We ran PBEsol on the band of the antisymmetric Si-O stretch of O bonded to C and Si (mixed with the skeletal bend at Si bonded to C, N and two O; one mode per cell) at the reacting site after the step N-H* + Si(nPr)(OMe)3 → N-Si(nPr)(OMe)2* + MeOH on β-Si3N4(0001) functionalized with NH2 at 6.0/nm² and NH at 6.0/nm² (simulation cell of 1.5 nm²) (remark: such values missed their lab check in r2SCAN+rVV10; the product may have lower forms) and found that its harm. freq. is 799 cm^-1.

When the phosphorus-titanium pair (P_Si–Ti_Hf) in tetragonal hafnium(IV) silicate (I41/amd) (charge +1, C2v symmetry, local vibrational mode: the only one) is calculated with PBEsol at r²SCAN's lattice (remark: its lab check passed, but had no case like this; may lie within the host's longitudinal optical band), the harm. freq. is 1111 cm^-1.

When a loss peak (mostly the antisymmetric C-H stretch of CH3 bonded to N; the lower in wavenumber of 2 such) in the infrared difference spectrum (after less before, reacting groups only, field normal to the surface, 20 cm-1 line width) of the step O-Hf(NEtMe)(OH)2* + H2O → O-Hf(OH)3* + HNEtMe (earlier: Hf(NEtMe)4 binds at O-H and loses NEtMe as HNEtMe, then H2O replaces the grafted group's NEtMe with OH, releasing HNEtMe (twice)) on α-cristobalite SiO2(101) with 4.9 single silanols per nm² (1.6 nm² cell) is calculated with r²SCAN+rVV10 (remark: such values missed their lab check in r2SCAN+rVV10; the product may have lower forms), the harm. freq. is 3015 cm^-1.

When the chlorine-hydrogen pair (Cl_S–H_i) in tungstenite (tungsten(IV) sulfide) (P63/mmc) (2H polytype, at the measured lattice, charge 0, Cs symmetry, local vibrational mode: the highest of 6, mainly a stretch of W-H) is calculated with PBEsol, the harm. freq. is 2218 cm^-1.

We ran PBEsol on the band of the bend of SiH bonded to Ge and two Si (2 modes per cell) beside the reacting site before the step PH3(g) → PH2* + H* (at two bonded surface atoms (bare Ge and bare Ge)) on H-terminated Si(110) (apart from the reaction site) (simulation cell of 1.3 nm²) and found that its intensity-weighted band center in the harmonic approximation is 578 cm^-1.

When the band of the Mo-O stretch of O bonded to Mo and two Zr (one mode per cell) at the reacting site after the step MoO2Cl2 → MoO2Cl* + Cl* on bare monoclinic ZrO2 (-111) slab (simulation cell of 1.3 nm²) is calculated with rev-vdW-DF2 (remark: such values missed their lab check in r2SCAN+rVV10; the product may have lower forms), the harm. freq. is 704 cm^-1.

We ran rev-vdW-DF2 on the band of the bend of OH bonded to two Hf (the higher in wavenumber of 2 such; one mode per cell) at the reacting site after the step O-H* + SiMe3(NMe2) → O-SiMe3* + HNMe2 on amorphous HfO2 with a surface OH density of 6.7 nm⁻² (simulation cell of 1.2 nm²) (remark: such values missed their lab check in r2SCAN+rVV10; one small patch, and a learned potential made the glass; the product may have lower forms) and found that its harm. freq. is 959 cm^-1.

We ran r²SCAN+rVV10 on the band of the wag of CH2 bonded to two C (2 modes per cell) at the reacting site after the step Ru(EtCp)2 → C14H17Ru* + H* (Ru(EtCp)2 dissociates at a C-H bond of an ethyl's CH3) on clean Ir(111) (simulation cell of 1.0 nm²) (remark: such values missed their lab check in r2SCAN+rVV10; the product may have lower forms) and found that its intensity-weighted band center in the harmonic approximation is 1310 cm^-1.

We ran r²SCAN+rVV10 on a gain peak (mostly the O-H stretch of hydrogen-bonded OH bonded to Ga and In) in the infrared difference spectrum (after less before, reacting groups only, field normal to the surface, 20 cm-1 line width) of the step O-H* + HfCl4 → O-HfCl3* + HCl on amorphous InGaZnO4 with 6.9 OH per nm² (1.2 nm² cell) (remark: such values missed their lab check in r2SCAN+rVV10; one small patch, and a learned potential made the glass; the product may have lower forms) and found that its harm. freq. is 3249 cm^-1.

We ran rev-vdW-DF2 on the band of the antisymmetric deformation of CH3 bonded to In (2 modes per cell) at the reacting site after the step InMe3 → InMe2* + Me* on bare Mo(110) (1.1 nm² cell) (remark: such values missed their lab check in r2SCAN+rVV10; the product may have lower forms) and found that its intensity-weighted band center in the harmonic approximation is 1398 cm^-1.

When the band of the antisymmetric Si-C stretch of CH3 bonded to Si (mixed with the rock of CH3 bonded to Si; the higher in wavenumber of 2 such; 2 modes per cell) at the reacting site after the step SiMe3(NMe2) → SiMe3* + NMe2* on bare GaN(10-10) surface (simulation cell of 1.0 nm²) is calculated with r²SCAN+rVV10 (remark: the product may have lower forms), the intensity-weighted band center in the harmonic approximation is 686 cm^-1.

When the band of the C-H stretch of CH3 bonded to N (the lower in wavenumber of 2 such; 2 modes per cell) at the reacting site after the step SiMe3(NMe2) → SiMe3* + NMe2* on clean W(110) (simulation cell of 1.1 nm²) is calculated with rev-vdW-DF2 (remark: such values missed their lab check in r2SCAN+rVV10; the product may have lower forms), the intensity-weighted band center in the harmonic approximation is 2787 cm^-1.